* sublimation Ag2(C10H19N2)2(s) → Ag2(C10H19N2)2(g) (C10H19N2 has SMILES CC(C)(C)N=C1CCC(C)(C)[N-]1), P21/c molecular crystal with 2 formula units in the primitive unit cell: r2SCAN+rVV10//rev-vdW-DF2 (remark: the same calculation in rev-vdW-DF2 missed its lab check on differences between like compounds) enthalpy change on sublimation at 298 K 166.7 kJ/mol
* sublimation 1/2 In2(mmp)2(Me)4(s) → InC7H17O2(g), P21/c molecular crystal with 2 formula units in the primitive unit cell: rev-vdW-DF2 (remark: this method missed its lab check on differences between like compounds; this functional's sublimation energies depend on the pseudopotentials) enthalpy change on sublimation at 298 K 137.5 kJ/mol
* solid Ga(iPr-guan)3, molecular crystal, space group P-1, 2 formula units per primitive cell, hypothetical packing copied from the In analogue: r2SCAN-D4//rev-vdW-DF2 (remark: the same calculation in rev-vdW-DF2 missed its lab check on differences between like compounds) enthalpy change on sublimation at 298 K 128.5 kJ/mol
* condensed-phase (solid) Er(iPr-guan)3, P$\bar{1}$ molecular crystal with 2 formula units in the primitive unit cell: PBE0-D4//rev-vdW-DF2 (remark: the same calculation in rev-vdW-DF2 missed its lab check on differences between like compounds) enthalpy change on sublimation at 298 K 115.5 kJ/mol